amorphous Ga-Zn-O with Ga:Zn = 2:1, Ga atom (bonded to 4 O at 1.80 to 1.93 Å), defect-free, quenched sample 7 by LAK on r²SCAN geometries (remark: such values missed their lab check; a learned potential made the glass) => ⁷¹Ga quadrupolar coupling constant C_Q -17.5 MHz
amorphous In-Ga-O with In:Ga = 1:2, Ga atom (neighbours O at 1.83, 1.84 and 1.86 Å; H at 1.63 Å; nearest metal Ga at 2.84 Å; 1.63 Å from the defect) at an O vacancy holding one H (charge +1; as H on metal; the missing O was bonded to 2 In and 2 Ga; nearest metals Ga at 1.9 Å, In at 2.1 Å, In at 2.3 Å, Ga at 2.5 Å and Ga at 3.7 Å) by r2SCAN (remark: such values missed their lab check; a learned potential made the glass; the structure isn't a minimum in HSE06) => ⁷¹Ga quadrupolar coupling constant C_Q 23.2 MHz, quadrupolar asymmetry 0.50
amorphous In-Ga-O with In:Ga = 1:1, Ga atom (bonded to 4 O; 3.99 Å from the defect) at an O vacancy holding one H (charge +1; as H on metal; the missing O was bonded to 3 In and 1 Ga; nearest metals Ga at 1.9 Å, In at 2.3 Å, In at 2.6 Å, In at 2.7 Å and Ga at 3.6 Å) by r2SCAN (remark: such values missed their lab check; a learned potential made the glass; the sign means little, as η is near 1) => ⁷¹Ga quadrupolar coupling constant C_Q -15.0 MHz, quadrupolar asymmetry 1
amorphous Ga-Zn-O with Ga:Zn = 5:1, Ga atom (bonded to 4 O at 1.83 to 1.89 Å) (the higher in coupling of 2 such), defect-free, quenched sample 3 by LAK on r²SCAN geometries (remark: such values missed their lab check; a learned potential made the glass) => ⁷¹Ga quadrupolar coupling constant C_Q 23.0 MHz
amorphous multicomponent oxide with In, Ga and Zn cations in a mole ratio of 1:1:2, Ga atom (bonded to 4 O; 3.84 Å from the defect) at interstitial H (charge -1; as a hydroxyl; nearest metals Zn at 2.4 Å, Zn at 2.5 Å, Zn at 2.5 Å, Ga at 2.5 Å and Zn at 2.9 Å) by LAK on r²SCAN geometries (remark: such values missed their lab check; a learned potential made the glass; it may ionize in a larger cell; metals trap two of the electrons, and in HSE06 such forms are almost never as stable as charge +1) => ⁷¹Ga quadrupolar coupling constant C_Q -7.7 MHz
amorphous multicomponent oxide with In, Ga and Zn cations in a mole ratio of 2:3:1, Ga atom (bonded to 4 O; 3.85 Å from the defect) at an O vacancy holding two H (charge 0; as two H on metals; the missing O was bonded to 1 In, 2 Ga and 1 Zn; nearest metals Ga at 2.0 Å, Ga at 2.2 Å, In at 2.3 Å, Zn at 2.8 Å and Ga at 3.4 Å) by LAK on r²SCAN geometries (remark: such values missed their lab check; a learned potential made the glass) => ⁷¹Ga quadrupolar coupling constant C_Q -15.5 MHz
amorphous In-Ga-O with In:Ga = 1:5, Ga atom (bonded to 4 O at 1.83 to 1.89 Å), defect-free, quenched sample 5 by r²SCAN with semicore states (remark: such values missed their lab check; a learned potential made the glass; the sign means little, as η is near 1) => ⁷¹Ga quadrupolar coupling constant C_Q -9.8 MHz
amorphous Ga-Zn-O with Ga:Zn = 1:2, Ga atom (bonded to 4 O; 2.46 Å from the defect) at interstitial H (charge +1; as a hydroxyl; nearest metals Zn at 2.3 Å, Zn at 2.4 Å, Ga at 2.5 Å, Zn at 2.5 Å and Zn at 2.5 Å) by r2SCAN (remark: such values missed their lab check; a learned potential made the glass) => ⁷¹Ga quadrupolar coupling constant C_Q -12.4 MHz, quadrupolar asymmetry 0.43
amorphous multicomponent oxide with In, Ga and Zn cations in a mole ratio of 1:4:1, Ga atom (bonded to 6 O at 1.89 to 2.08 Å), defect-free, quenched sample 7 by r²SCAN with semicore states (remark: such values missed their lab check; a learned potential made the glass; the sign means little, as η is near 1) => ⁷¹Ga quadrupolar coupling constant C_Q -11.6 MHz
amorphous In-Ga-O with In:Ga = 3:1, Ga atom (bonded to 4 O; 4.00 Å from the defect) at an O vacancy (charge +2; the missing O was bonded to 2 In and 1 Ga; nearest metals In at 2.3 Å, Ga at 2.3 Å, In at 2.4 Å, Ga at 3.2 Å and In at 3.4 Å) by LAK on r²SCAN geometries (remark: such values missed their lab check; a learned potential made the glass; includes a lasting rearrangement of the glass) => ⁷¹Ga quadrupolar coupling constant C_Q 20.7 MHz
amorphous Ga-Zn-O with Ga:Zn = 1:1, Ga atom (bonded to 4 O; 3.82 Å from the defect) at interstitial H (charge -1; as a hydroxyl; nearest metals Zn at 2.4 Å, Ga at 2.5 Å, Ga at 2.6 Å, Zn at 2.7 Å and Ga at 3.0 Å) by HSE06 on r²SCAN geometries (remark: such values missed their lab check; a learned potential made the glass; metals trap two of the electrons; includes a lasting rearrangement of the glass) => ⁷¹Ga quadrupolar coupling constant C_Q 14.3 MHz
amorphous multicomponent oxide with In, Ga and Zn cations in a mole ratio of 3:1:1, Ga atom (bonded to 5 O; 3.18 Å from the defect) at an O vacancy holding one H (charge +1; as H on metal; the missing O was bonded to 3 In and 1 Zn; nearest metals In at 2.1 Å, In at 2.2 Å, Zn at 2.2 Å, In at 2.4 Å and Ga at 2.9 Å) by HSE06 on r²SCAN geometries (remark: such values missed their lab check; a learned potential made the glass) => ⁷¹Ga quadrupolar coupling constant C_Q 10.8 MHz
InGaZnO4 in the amorphous phase, Ga atom (bonded to 4 O; 2.81 Å from the defect) at an O vacancy with one H 4.1 Å away (charge -1; as H on metal; the missing O was bonded to 2 Ga and 1 Zn; the metals nearest to the vacant site are In at 2.0 Å, In at 2.1 Å, In at 2.4 Å, Ga at 2.8 Å and Ga at 3.5 Å) by r2SCAN (remark: such values missed their lab check; a learned potential made the glass; it may ionize in a larger cell; metals trap two of the electrons, and in HSE06 such forms are almost never as stable as charge +1) => ⁷¹Ga quadrupolar coupling constant C_Q 23.8 MHz, quadrupolar asymmetry 0.47
amorphous multicomponent oxide with In, Ga and Zn cations in a mole ratio of 1:3:2, Ga atom (with a share of the trapped electrons; neighbours O at 1.86, 1.87 and 1.92 Å; nearest metal Zn at 2.62 Å; 1.54 Å from the defect) at an O vacancy (charge 0; the missing O was bonded to 2 Ga and 1 Zn; nearest metals Ga at 1.5 Å, Ga at 1.5 Å, Zn at 2.0 Å, Ga at 2.9 Å and Zn at 3.5 Å) by LAK on r²SCAN geometries (remark: such values missed their lab check; a learned potential made the glass; the sign means little, as η is near 1) => ⁷¹Ga quadrupolar coupling constant C_Q 12.8 MHz, quadrupolar asymmetry 0.95
amorphous multicomponent oxide with In, Ga and Zn cations in a mole ratio of 2:1:2, Ga atom (bonded to 4 O; 3.51 Å from the defect) at an O vacancy (charge +2; the missing O was bonded to 2 In, 1 Ga and 1 Zn; nearest metals Ga at 1.6 Å, Zn at 1.9 Å, In at 2.5 Å, In at 2.7 Å and In at 3.3 Å) by HSE06 on r²SCAN geometries (remark: such values missed their lab check; a learned potential made the glass; includes a lasting rearrangement of the glass) => ⁷¹Ga quadrupolar coupling constant C_Q -9.2 MHz
amorphous multicomponent oxide with In, Ga and Zn cations in a mole ratio of 1:2:1, Ga atom (bonded to 5 O; 2.92 Å from the defect) at an O vacancy with one H 2.3 Å away (charge -1; as H on metal; the missing O was bonded to 1 In, 2 Ga and 1 Zn; the metals nearest to the vacant site are Ga at 1.6 Å, In at 1.7 Å, Ga at 2.5 Å, Zn at 2.6 Å and In at 3.7 Å) by HSE06 on r²SCAN geometries (remark: such values missed their lab check; a learned potential made the glass; metals trap two of the electrons, and in HSE06 such forms are almost never as stable as charge +1) => ⁷¹Ga quadrupolar coupling constant C_Q 11.5 MHz
amorphous In-Ga-Zn oxide (In:Ga:Zn = 2:1:3), Ga atom (with a share of the trapped electrons; neighbours O at 1.83, 1.94 and 1.98 Å; nearest metal In at 2.72 Å; 3.02 Å from the defect) at an O vacancy (charge 0; the missing O was bonded to 2 In, 1 Ga and 1 Zn; nearest metals In at 2.3 Å, In at 2.4 Å, Zn at 2.5 Å, Ga at 3.0 Å and Zn at 3.2 Å) by HSE06 on r²SCAN geometries (remark: such values missed their lab check; a learned potential made the glass) => ⁷¹Ga quadrupolar coupling constant C_Q 26.0 MHz, quadrupolar asymmetry 0.85
amorphous multicomponent oxide with In, Ga and Zn cations in a mole ratio of 1:3:6, Ga atom (bonded to 4 O at 1.83 to 1.94 Å), defect-free, quenched sample 8 by LAK on r²SCAN geometries (remark: such values missed their lab check; a learned potential made the glass) => ⁷¹Ga quadrupolar coupling constant C_Q -10.8 MHz
amorphous Ga2O3, Ga atom (bonded to 5 O; 3.68 Å from the defect) at an O vacancy (charge +2; the missing O was bonded to 3 Ga; nearest metals Ga at 2.4 Å, Ga at 2.5 Å, Ga at 2.7 Å, Ga at 3.1 Å and Ga at 3.7 Å) by HSE06 on r²SCAN geometries (remark: such values missed their lab check; a learned potential made the glass; includes a lasting rearrangement of the glass) => ⁷¹Ga quadrupolar coupling constant C_Q 7.6 MHz
amorphous multicomponent oxide with In, Ga and Zn cations in a mole ratio of 4:1:1, Ga atom (bonded to 5 O; 3.24 Å from the defect) at an O vacancy (charge 0; the missing O was bonded to 3 In and 1 Zn; nearest metals In at 1.9 Å, In at 2.2 Å, Zn at 2.5 Å, In at 2.6 Å and Ga at 3.2 Å) by HSE06 on r²SCAN geometries (remark: such values missed their lab check; a learned potential made the glass) => ⁷¹Ga quadrupolar coupling constant C_Q -17.7 MHz
amorphous multicomponent oxide with In, Ga and Zn cations in a mole ratio of 3:2:1, Ga atom (neighbours O at 1.87, 1.89, 1.92, 1.94 and 2.02 Å; nearest metal Ga at 3.05 Å; 2.59 Å from the defect) at interstitial H (charge +1; as a hydroxyl; nearest metals Ga at 2.4 Å, Ga at 2.6 Å, Ga at 2.6 Å, In at 2.6 Å and In at 2.9 Å) by HSE06 on r²SCAN geometries (remark: such values missed their lab check; a learned potential made the glass) => ⁷¹Ga quadrupolar coupling constant C_Q 26.6 MHz, quadrupolar asymmetry 0.23